| Crystal | Space group | System | Method | Remark | Result |
|---|---|---|---|---|---|
| Be-substituted InSb (F-43m, 1.56% Be occupancy on the In site, 2.3×10²⁰ cm⁻³) | - | regular array of uncharged dopant atoms, r2SCAN+rVV10-optimized cell of the undoped host, spin-orbit effects omitted | r2SCAN | not checked against measurements | Fermi level below the valence band edge (undoped host with as many holes in rigid bands) 0.128 eV; density of states at the Fermi level (undoped host with as many holes in rigid bands) 2.7e+21 per eV per cm³ |
| an O vacancy with added H near the interface of amorphous ZrO2 on amorphous Al2O3 | - | 5.2 Å into the amorphous Al2O3 from interface 1 | HSE06 | one site in one model; a metastable level; the glass itself may hold the carrier; the passivant doesn't stay bonded at the defect; includes a wider rearrangement of the stack; this method missed its lab check | transition level above valence band of amorphous ZrO2 (+2/+1) 0.52 eV |
| cubic In2O3 | - | O interstitial next to a substitutional Mo impurity at the In site, charge 0, C1 symmetry, local vibrational mode: the highest of 6 | r2SCAN | its lab check passed, but had no case like this | isotope shift of the harmonic wavenumber (¹⁸O in place of ¹⁶O at the defect's O) -26.4 cm-1; isotope shift of the harmonic wavenumber (¹⁸O in place of ¹⁶O at an O 2.39 Å from the defect's O) -6.4 cm-1 |
| Hg-substituted GaAs (F-43m, 1.56% Hg occupancy on the Ga site, 3.4×10²⁰ cm⁻³) | - | non-SOC calculation, ordered array of neutral impurities, host at its undoped r2SCAN lattice constants | TASK on r2SCAN geometries | not checked against measurements | energy of the conduction valley at L relative to the band edge (undoped host) 0.338 eV; change on doping in the energy of the conduction valley at L relative to the band edge 0.005 eV |
| wurtzite GaN | P63mc | substitutional Mn impurity at the Ga site next to a substitutional Al impurity at the Ga site, charge +1, spin 3/2, about C1 symmetry, nucleus: Ga with 4 N at 1.93 to 2.00 Å, 3.21 Å from the atom with the most spin | DD-PBE0 on HSE06 geometries | - | quadrupole coupling eQVzz/h of ⁶⁹Ga 16.4 MHz; net spin on the atom (in its Voronoi cell) 0.010 electrons |
| GaF3(01-12) with a single extra GaF3 formula unit | - | ligand transfer F* + HCl → Cl* + HF, which hands Cl to the added Ga atom (originally bonded to 6 F), 2.01 nm² surface cell | r2SCAN+rVV10 | a surface atom is also pulled from its site; the product has a lower form | zero-point correction to the reaction energy (from the separated reactants to the separated products) 0.01 eV |
| NbP (niobium phosphide) | I41md | NbAs structure, under uniaxial tensile stress along [001] | PBEsol | - | true tensile stress (at 15% tensile strain) 23.7 GPa; true tensile stress (at 17.5% tensile strain) 26.7 GPa; true tensile stress (at 20% tensile strain) 29.3 GPa; true tensile stress (at 22.5% tensile strain) 31.6 GPa; true tensile stress (at 25% tensile strain) 33.6 GPa; true tensile stress (at 27.5% tensile strain) 35.2 GPa |
| elementary step SiF2(CH3)2* + * → SiF2CH3* + CH3* on Pt(111) | - | - | harmonic transition-state theory on RPBE//rev-vdW-DF2 | - | log10 of the backward rate constant in s⁻¹ (300 °C, per site at unit coverages) -7.4; log10 of the reaction probability per collision from the gas (300 °C) -21.2 |
| indium gallium oxide (amorphous, 1 In per 1 Ga) | - | In atom (neighbours O at 2.05, 2.10, 2.14 and 2.35 Å; H at 1.80 Å; nearest metal Ga at 3.15 Å; 1.8 Å from the defect) at interstitial H (charge -1; as H on metal; nearest metals In at 1.8 Å, In at 2.0 Å, Ga at 3.1 Å, Ga at 3.5 Å and Ga at 3.7 Å) | r2SCAN | not checked against measurements; a learned potential made the glass; usually not the lowest form at this charge; without the cell's charged background, about 0.2 eV higher per unit of positive charge; with the core hole its sign may differ | initial-state In 1s binding-energy shift (relative to its element's mean in the defect-free film) 0.22 eV; initial-state In 1s binding-energy shift (relative to the same atom without the defect) 0.24 eV |
| Sc-Al compound ScAl | Pm-3m | vacancy-assisted Pt migration, Sc sublattice, paired with V_Sc, rich limits at the elemental references or the onset of spontaneous vacancy formation, other compounds not considered | r2SCAN | this method missed its lab check; the whole cell distorts, so it may depend on the cell's size; may not be converged with the cell's size; an upper bound; diffusion in real samples may be far faster | activation energy of diffusion with equilibrium vacancies (Sc-rich) 2.21 eV; activation energy of diffusion with equilibrium vacancies (Al-rich) 1.22 eV |
| Si0.5Ge0.5(100)-(2×1), with one H on each dimer atom | - | etch step (*Ge)2(*GeH)SiF + HF(g) + H2O(g) → (*Ge)(*GeH)SiF2 + *GeH + H2O(g) (HF breaking the Si-Ge back bond, with H2O as the proton's relay), at the Si that starts bonded to F at 1.61, Ge at 2.38, Ge at 2.39 and Ge at 2.45 Å, whose 2.39 Å bond breaks, 1.22 nm² cell | r2SCAN+rVV10 | not checked against measurements; one random arrangement of the alloy | co-adsorption energy of both molecules before reaction (negative if bound) -0.95 eV; reaction energy (from the separated reactants to the separated products) -0.84 eV; reaction energy (from the separated reactants to the adsorbed products, before desorption) -1.20 eV; desorption energy of the gaseous product 0.36 eV |
| H2O2 adsorbed on amorphous HfO2 with 6.7 F per nm² | - | coverage 0.84 per nm², intact | rev-vdW-DF2//r2SCAN+rVV10 | not checked against measurements; one small patch, and a learned potential made the glass; the surface is metastable, as it has a lower form; a bond of the surface opens | adsorption energy (negative if bound) -1.09 eV |
| the aqueous equilibrium [Rh(H2O)6]³⁺ + C2H8N2 ⇌ [Rh(C2H8N2)(H2O)4]³⁺ + 2 H2O | - | ligand, in any protonation state: ethylenediamine | PBE0-D3(BJ)/SMD//B3LYP-D4 with no outer waters | the same calculation in ωB97M-V/SMD missed its lab check; the method's mean absolute error on like measurements is 10.0 log units | log10 of the binding constant at 25 °C 35.1 |
| CH3C(CH2)(CH3)N adsorbed on Mo(110) precovered with 23.2 B per nm² | - | 1.12 nm² cell | rev-vdW-DF2 | this method missed its lab check on clean surfaces | formation energy (against CH4(g), NH3(g) and H2(g)) 1.52 eV; change in adsorption energy from the clean surface (positive if weaker) 0.40 eV |
| gallium zinc oxide (amorphous, 1 Ga per 2 Zn) | - | Zn atom (bonded to 4 O at 1.94 to 2.03 Å), defect-free, melt-quenched sample 4 | r2SCAN | such values missed their lab check; a learned potential made the glass; the sign means little, as η is near 1 | quadrupole coupling C_Q of ⁶⁷Zn 15.6 MHz; field-gradient asymmetry η 0.98 |
| amorphous 5:1:6 indium-gallium-zinc oxide | - | O atom (neighbours Zn at 1.99 Å (which has 4 O), Zn at 2.02 Å (4 O), In at 2.11 Å (3 O), In at 2.19 Å (6 O); 3.36 Å from the defect) at an O vacancy holding one H (charge 0; as H on metal; the missing O was bonded to 2 In and 2 Zn; nearest metals In at 1.7 Å, In at 2.1 Å, Zn at 2.5 Å, Zn at 2.7 Å and Zn at 2.9 Å) | HSE06 on r2SCAN geometries | a learned potential made the glass; it may ionize in a larger cell; this form is never the stable one in HSE06 | net s spin on the atom (in its PAW sphere) 0.005 electrons; net p spin on the atom (in its PAW sphere) 0.058 electrons |
| amorphous In-Zn oxide (In:Zn = 2:1) | - | O atom (bonded to 3 In and 1 Zn; to 1 In and 2 Zn without the defect; 2.65 Å from the defect) at interstitial H (charge -1; as H on metal; nearest metals Zn at 1.7 Å, In at 1.9 Å, Zn at 2.8 Å, Zn at 3.0 Å and Zn at 3.4 Å) | r2SCAN | not checked against measurements; a learned potential made the glass; usually not the lowest form at this charge; includes a lasting rearrangement of the glass; without the cell's charged background, about 0.2 eV higher per unit of positive charge; with the core hole its sign may differ | initial-state O 1s binding-energy shift (relative to its element's mean in the defect-free film) -0.46 eV; initial-state O 1s binding-energy shift (relative to the same atom without the defect) -0.18 eV |
| the reaction Si2H6* + F* → SiH3SiH2* + HF* on Si/Ti-terminated Ti5Si3(0001) | - | - | r2SCAN+rVV10//rev-vdW-DF2 | not checked against measurements; run without spin, with rev-vdW-DF2's change with spin added; the program warned about an electronic state | reaction energy (each species adsorbed separately) 2.09 eV |
| Si(111), with one CH3 on each top Si atom | - | C atom (in CF2; bonded to 2 F, and to C and Si of the surface) of reacted CF2 (turned into C2H3F2 (with CH3 from the slab, on Si)), coverage 0.87 per nm² | HSE06 ΔSCF on r2SCAN+rVV10 geometries | not checked against measurements; other products may be lower | core-level C 1s binding-energy shift (relative to C bonded to 2 F in gaseous CF2) -5.91 eV |
| Nb2N (niobium nitride) | P-31m | migration of the Mg interstitial | RPBE on r2SCAN geometries | not checked against measurements | migration barrier (within the (001) plane) 1.28 eV; migration barrier (in all three dimensions) 1.44 eV; solution energy at the highest saddle (against bulk Mg) 7.85 eV |
| dissociation of adsorbed SiI3OCH(CH3)2 into adsorbed CH3CH(CH3)O and SiI3 on Si-terminated C49 TiSi2(021) (lattice parameters a < c < b) | - | - | optB88-vdW//rev-vdW-DF2 | the same calculation in rev-vdW-DF2 missed its lab check; only an estimate, as no saddle converged; further bonds break past the saddle | activation barrier from the adsorbed reactant 0.19 eV; energy of the transition state relative to the gas-phase reactant -0.74 eV |
| indium zinc oxide (amorphous, 1 In per 5 Zn) | - | O atom (bonded to 4 Zn at 1.92 to 2.17 Å), defect-free, melt-quenched sample 4 | r2SCAN | such values missed their lab check; a learned potential made the glass | quadrupole coupling C_Q of ¹⁷O 1.03 MHz; field-gradient asymmetry η 0.41 |
| Mg,Mo-codoped polar orthorhombic HfO2 (Pca2₁) with 3.12% Mg and 3.12% Mo on the cation sites | - | unstressed, one Hf30MgMoO64 special quasi-random structure, single-domain, long axis labelled 1, positive 3 along the polarization relative to the fluorite parent phase | LDA | not checked against measurements | piezoelectric constant e33 -1.48 C/m²; piezoelectric constant e31 -1.55 C/m²; piezoelectric constant e32 -1.41 C/m²; piezoelectric constant e15 -0.20 C/m²; piezoelectric constant e24 0.73 C/m² |
| 3C-SiC | F-43m | Au on Si's site, net spin 2 μB at charge +1 and 3 μB at charge 0 | DD-r2SCAN | such values missed their lab check | emission width at 0 K (electron capture at charge +1) 0.33 eV; emission width at 0 K (hole capture at charge 0) 0.31 eV |
| amorphous 4:1:1 indium-gallium-zinc oxide | - | O atom (bonded to 3 In at 2.05 to 2.14 Å), defect-free, melt-quenched sample 7 | r2SCAN | such values missed their lab check; a learned potential made the glass; the sign means little, as η is near 1 | quadrupole coupling C_Q of ¹⁷O 4.66 MHz; field-gradient asymmetry η 0.94 |
| (2×2)-O/Ru(0001), 0.25 ML in hcp hollow sites | - | band of the Ru-C stretch of CH bonded to two C and Ru (mixed with the skeletal bend at CH bonded to two C and Ru; one mode per cell) at the reacting site after the step RuCp2 → Ru(C5H5)* + C5H5*, cell area 1.0 nm² | r2SCAN+rVV10 | the product may have lower forms | mean length of the stretching bonds 2.197 Å; Cartesian force constant between the bond's two atoms (along the bond) 4.7 eV/Å²; share of the named motion in the band 42 % |
| acetic acid adsorbed on AlN(10-10), with one OH on each top Al and one H on each top N | - | non-dissociative adsorption, θ = 1.08 nm⁻² | RPBE-D3//r2SCAN+rVV10 | not checked against measurements; the surface is metastable, as it has a lower form | adsorption energy (negative if bound) -0.72 eV |
| SiH3Cl* → SiH3* + Cl* on Ni/Si-terminated NiSi(111) with 6.9 Cl per nm² already adsorbed | - | surface cell area 1.16 nm² | r2SCAN+rVV10//rev-vdW-DF2 | not checked against measurements; the layer rearranges into a higher form than its reference, and a lower one may exist | reaction energy (each species adsorbed separately) -0.30 eV |
| gas-phase ligand-exchange reaction TaF5 + Ga(CH3)3 → Ta(CH3)F4 + Ga(CH3)2F | - | - | ωB97X-D3(BJ) | - | Ta-C distance (new bond in the first product) 2.12 Å; Ta-C Mayer bond order (new bond in the first product) 1.10; Hirshfeld charge on the Ta in the first product 0.94 e; Ga-F distance (new bond in the second product) 1.78 Å; Ga-F Mayer bond order (new bond in the second product) 0.93; Hirshfeld charge on the Ga in the second product 0.59 e |
| pristine (-111) facet of m-ZrO2 | - | C atom (bonded to 2 H, C and Ga; C-C 1.53 Å, C-Ga 2.00 Å) of intact adsorbed GaEt3, surface coverage 0.75 nm⁻² | r2SCAN on r2SCAN+rVV10 geometries | - | Bader charge of C (ground state) -0.27 e; Bader charge of C (with the core hole, counting its charge) -1.11 e; adsorbate's gain of Bader electrons with the core hole (which overstates the charge transfer) 0.14 |
| amorphous 10:1:1 indium-gallium-zinc oxide | - | O atom (bonded to 4 In; 3.80 Å from the defect) at two interstitial H from a split H2 (charge 0; as one H on metal and a hydroxyl; the metals nearest to either H are In at 1.9 Å, In at 2.0 Å, In at 2.5 Å, In at 2.6 Å and In at 2.7 Å) | r2SCAN | such values missed their lab check; a learned potential made the glass | quadrupole coupling C_Q of ¹⁷O -2.03 MHz; field-gradient asymmetry η 0.30 |
| hafnon (HfSiO4) | - | substitutional Ge impurity at the Hf site, spin state with total moment 0 μB for defect charge 0 and 1 μB for defect charge -1 | DD-r2SCAN | one charge is never the lowest (negative U); such values missed their lab check | relaxation energy (charge 0, from the geometry of charge -1) 1.63 eV; Huang Rhys factor (charge 0, from the geometry of charge -1) 43; effective phonon energy (charge 0, along the 0/-1 configuration coordinate) 33 meV; relaxation energy (charge -1, from the geometry of charge 0) 1.94 eV; Huang Rhys factor (charge -1, from the geometry of charge 0) 54; effective phonon energy (charge -1, along the 0/-1 configuration coordinate) 32 meV |